m-O2Zr, complex formed by a C-for-O substitution and a Si-for-Zr substitution, charge +1, spin 1/2, on the O site with 4 Zr at a mean 2.21 Å, about C1 symmetry, nucleus: O with 1 C at 1.43 Å and 3 Zr at 2.14 to 2.41 Å, 1.43 Å from the atom with the most spin | DD-PBE0 on HSE06 geometries (remark: this charge is never the stable one) | a_iso(¹⁷O) -12.9 MHz | ¹⁷O dipolar hyperfine coupling T (A∥ = a_iso + 2T) -19.8 MHz | oxygen-17 quadrupole coupling constant (QCC) -7.10 MHz | atomic spin population (Voronoi partitioning) 0.112 electrons
single Au adatom at a close-packed step of Ni(100) | RPBE (remark: the same calculation in r2SCAN+rVV10 missed its lab check on barriers) | energy barrier for adatom hops across the upper terrace 0.452 eV | energy barrier for hops parallel to the step, at its lower edge 0.208 eV | E_hop for descent over the step (from the upper edge) 0.533 eV | Ehrlich-Schwoebel (ES) barrier, hopping mechanism, as descent saddle minus terrace saddle 0.052 eV | Ea for step descent by exchange (initial state at the upper step edge) 0.984 eV | Ehrlich-Schwoebel (ES) barrier, exchange mechanism, as descent saddle minus terrace saddle 0.502 eV